Calculated properties

crystal, space group, case, functional, remark, result
"SiH-Si + OH⁻ reaction in water (Si–Si cleavage, (111)-like corner of the H-capped Si10 cage)", -, "3 further explicit waters, etchant at 1 mol/L, associative path", ωB97M-V/SMD//B3LYP-D4, "this method missed its lab check; no saddle was found, so a constrained structure stands in for it", "ΔE‡_elec (separated reactants → TS2, Si–Si bond rupture) -45.6 kJ mol⁻¹"
wolfram (W), "Im-3m, cubic", "substitutional-interstitial Al-O pair (Al on the W site), 108-site supercell, 3.64 Å apart, sharing 1 host neighbour, O beside 4 W", r2SCAN meta-GGA, "not checked against measurements; the interaction reaches far, so further shells and periodic images may matter", binding energy Eb (positive values indicate an attractive interaction) 0.044 eV
Si_Ga substituent at a Ga dangling-bond site with three N back-bonds near the SiO2/polar-Al0.25Ga0.75N interfaces, -, "0.5 Å into the Al0.25Ga0.75N from interface 1, the metal face, (0001), of Al0.25Ga0.75N against SiO2", HSE06 hybrid DFT, one site in one model, "net spin magnetic moment in charge state +2 0.00 μ_B; shortest bond length of the Si atom, to N, charge state +2 1.706 Å; IAO charge of the Si atom, charge state +2 1.50 e"
bond cleavage in C2H5* to yield CH3* and CH2* on the Si-terminated HfSi(210) slab (bulk cell with b < c < a), -, -, rev-vdW-DF2, this method missed its lab check, activation barrier relative to the adsorbed reactant 1.31 eV
amorphous In-Ga-O with In:Ga = 3:1, -, "O atom (bonded to 4 In; 2.67 Å from the defect) (the higher in coupling of 2 such) at an O vacancy holding two H (charge 0; as two H on metals; the missing O was bonded to 3 In and 1 Ga; nearest metals In at 2.1 Å, Ga at 2.2 Å, In at 2.3 Å, In at 2.4 Å and In at 3.3 Å)", r2SCAN meta-GGA, such values missed their lab check; a learned potential made the glass, oxygen-17 quadrupolar coupling C_Q 2.62 MHz; η (EFG) 0.69
oxygen interstitial (O_i) in amorphous In-Zn oxide with In:Zn = 1:3, -, "at a site where it rests at charge 0 as a peroxide ion, with O bonded to Zn at 1.98 Å, Zn at 2.04 Å, Zn at 2.42 Å, and O bonded to Zn at 1.98 Å, Zn at 2.04 Å", HISS, "a learned potential made the glass; not checked against measurements, and a related check on crystals missed; a single hole may be bound too weakly; one site in one model; includes a lasting rearrangement of the glass", (0/−1) level's depth below the conduction band minimum 0.27 eV; (−1/−2) level's depth below the conduction band minimum 1.48 eV; (0/−1) level relative to the valence band maximum 2.68 eV; (−1/−2) level relative to the valence band maximum 1.47 eV
otherwise H-covered InN(0001), -, "reaction H2(g) + C2H5* → H* + C2H6(g) (exchange with a surface group; the molecule's H atom bonds to the surface group's C atom, and the rest of the molecule stays on the surface) at a surface In atom, H on three top atoms in four, a neighbouring In bears H, 1.30 nm² cell", r2SCAN+rVV10, -, transition-state interatomic distance of the H–C bond made in the reaction 1.55 Å; transition-state interatomic distance of the H–H bond broken in the reaction 0.95 Å; d(In–C) at the TS (bond cleaved) 2.37 Å; lower limit of the transition-state imaginary frequency 865 cm⁻¹
zinc-blende GaAs, F-43m, "B on Ga's site next to Sn on Ga's site, charge +1, atom: B with 4 As at 2.16 to 2.17 Å, part of the defect", PBEsol ΔSCF on r2SCAN geometries, "such values missed their lab check, which had only other elements; one k-point can split like atoms by about 0.3 eV", B 1s binding energy minus that of boron substituting for gallium in charge state 0 0.24 eV
silver impurity at the (11-22)[1-100] symmetric tilt boundary in hexagonal close-packed ruthenium, -, "substituting on the most open Ru site, one solute atom per 0.95 nm²", r2SCAN meta-GGA, this method missed its lab check, "solute segregation energy, referenced to a substitutional site in bulk Ru (negative values favour segregation) -0.47 eV"
indium metal (In), "I4/mmm, tetragonal", "body-centred tetragonal structure, in shear on (011) along [11-1], other stresses relaxed", r2SCAN meta-GGA, "in r2SCAN the structure is unstable, or nearly so, even before it's strained", stored elastic energy under 1.4% shear deformation 0.1 meV per atom; stored elastic energy under 2.4% shear deformation 0.2 meV per atom; stored elastic energy under 3% shear deformation 0.3 meV per atom; stored elastic energy under 3.5% shear deformation 0.4 meV per atom; stored elastic energy under 3.9% shear deformation 0.5 meV per atom; stored elastic energy under 4.4% shear deformation 0.6 meV per atom
gaseous WO3, -, name: tungsten trioxide, G0W0@ωB97X-D3(BJ)//ωB97X-D3(BJ), not checked against measurements, "negative of the energy of occupied level 7 relative to vacuum, counted from the highest, degenerate levels grouped 28.9 eV"
baddeleyite (zirconium(IV) oxide), -, "Hf-Ga pair (Hf_{Zr}–Ga_{Zr}), charge 0, spin 1/2, about C1 symmetry, nucleus: O with 3 Zr at 2.05 to 2.21 Å, 2.72 Å from the atom with the most spin", DD-PBE0 on HSE06 geometries, "a lower, rearranged state exists; the sign means little, as η is near 1", ¹⁷O quadrupolar coupling constant CQ -1.26 MHz
hydroxyl-terminated α-Al2O3(0001) at a bridging OH coverage of 15.3 nm⁻², -, "O atom (in C4H10AlO4; bonded to 2 O) of the adsorbed product of the step O-AlMe(OiPr)* + O3 → O-AlMe(OCMe2-OOOH)* (earlier: AlMe2(OiPr) monomer binds at O-H and loses Me as CH4), coverage 0.73 per nm²", r2SCAN on r2SCAN+rVV10 geometries, the product may have lower forms, initial-state Bader charge of O (no core hole) -0.07 e
La/Sc co-doped BaTiO3 perovskite (2 La replacing Ba and 2 Sc replacing Ti per 8 f.u.), -, "one quasi-random cell, stress-free, space group Cm", r2SCAN+rVV10, not checked against measurements, O weight at the valence band maximum (VBM) 0.98; titanium character of the conduction-band-edge states 0.87; oxygen character of the conduction-band-edge states 0.10
germanium (Ge), "Fd-3m, cubic", "cleavage fracture on a (111) plane decorated with Sn_Ge substitutional defects, 1.79 Sn per nm² or 1 per 4 primitive cells of the plane, neutral cell, cut between atomic planes 2.46 Å apart", r2SCAN meta-GGA, -, rigid decohesion energy at an opening of 2.2 Å 2.261 J m-2; unrelaxed W_sep at large separation 2.387 J m-2
sinoite (disilicon dinitride oxide), -, "C-C pair (C_{N}–C_{N}), charge +2", r2SCAN meta-GGA, such values missed their lab check, "initial-state N 1s BE shift vs. pristine bulk (one atom, 3.4 Å from defect center) 0.91 eV; initial-state N 1s BE shift vs. pristine bulk (one atom, 3.6 Å from defect center) 1.18 eV; initial-state N 1s core-level binding-energy shift relative to the perfect crystal, averaged over 2 atoms 3.7 Å from the defect center 1.23 eV; initial-state N 1s BE shift vs. pristine bulk (one atom, 4.0 Å from defect center) 1.62 eV; initial-state O 1s BE shift vs. pristine bulk (one atom, 4.3 Å from defect center) 1.82 eV; initial-state N 1s BE shift vs. pristine bulk (one atom, 6.1 Å from defect center) 2.48 eV"